Calculated properties

r2SCAN meta-GGA predicts that the Mn-Pt-Cu compound MnPt₂Cu [P4/mmm, #123] has a formation energy of -0.49 eV/atom. r2SCAN meta-GGA predicts that Mn2GaGe [I4mm] has a formation energy of -0.11 eV/atom. r2SCAN meta-GGA gives the Sr-Ga compound Sr₅Ga₂ [Ibam, #72] a formation energy of -0.25 eV/atom. r2SCAN meta-GGA gives Sc₂O₂Se [I4/mmm, #139] a formation energy of -3.16 eV/atom. r2SCAN meta-GGA gives the gold indium oxide AuInO₂ [R3̄m, #166] a formation energy of -1.17 eV/atom. r2SCAN meta-GGA gives the titanium chromium arsenide TiCrAs [Pnma, #62] a formation energy of -0.66 eV/atom. r2SCAN meta-GGA gives the yttrium hydride YH₃ [Fm3̄m, #225] a formation energy of -0.63 eV/atom. Experiment gives YH3 (hexagonal, P-3c1) a formation enthalpy of -265.7 kJ/mol, or -0.6884 eV/atom (298 K). r2SCAN meta-GGA gives the Ag-Zn-Ga compound Ag₂Zn₃Ga₈ [Cmmm, #65] a formation energy of 0.09 eV/atom. r2SCAN meta-GGA predicts that Mg4In2N [I41/amd] has a formation energy of -0.40 eV/atom. r2SCAN meta-GGA predicts that the Mg-Zr-Ni compound Mg₂ZrNi₉ [R3̄m, #166] has a formation energy of -0.23 eV/atom. r2SCAN meta-GGA predicts that Sc2Ag8Zn [C2/m] has a formation energy of -0.12 eV/atom. r2SCAN+rVV10 gives Pu₂NSCl₂ [Pmc2₁, #26] a formation energy of -2.05 eV/atom. r2SCAN meta-GGA predicts that SrBi2InO6 [R3] has a formation energy of -1.68 eV/atom. r2SCAN+rVV10 predicts that KHg2GaBr4 [Fddd] has a formation energy of -0.86 eV/atom. r2SCAN+rVV10 gives the Ba-Pd-Pt-Bi compound Ba₂PdPtBi₄ [Amm2, #38] a formation energy of -0.76 eV/atom. r2SCAN meta-GGA gives the Sc-Ga-Al compound ScGaAl₂ [P4/mmm, #123] a formation energy of -0.49 eV/atom. r2SCAN meta-GGA predicts that Ti2NbMo3 [Cmmm] has a formation energy of -0.05 eV/atom. r2SCAN meta-GGA predicts that the yttrium iron nickel phosphide Y₂FeNi₃P₄ [P4̄m2, #115] has a formation energy of -1.00 eV/atom. r2SCAN+rVV10 gives CsAg2NbCl8 [P-1] a formation energy of -1.37 eV/atom. r2SCAN meta-GGA gives the Y-Mg compound YMg₇ [I4/mmm, #139] a formation energy of -0.04 eV/atom. r2SCAN meta-GGA predicts that the V-W compound V₂W₅ [C2/m, #12] has a formation energy of -0.09 eV/atom. r2SCAN meta-GGA gives Zr6AlS2 [Pnnm] a formation energy of -0.98 eV/atom. r2SCAN meta-GGA predicts that Ni3CuGe2 [Imma] has a formation energy of -0.11 eV/atom. r2SCAN meta-GGA gives CsCl-type NaH a formation energy of -0.13 eV/atom. Measurements on NaH (Fm-3m) find a formation enthalpy of -56.28 kJ/mol, or -0.2917 eV/atom (298 K).